Calculated properties

Formula  Space group  System  Functional  Ionization potential (IP) [eV]
magnesium orthogermanate(110) surface  Pbam  8.9 Å film  r²SCAN  5.19